Computed values

formula	method	surface energy per unit area [J/m²]	expt.
α-Al(1 0 0) surface	DFT-r2SCAN	1.09	Al (fcc, Fm-3m): mean surface energy = 1.14 J/m²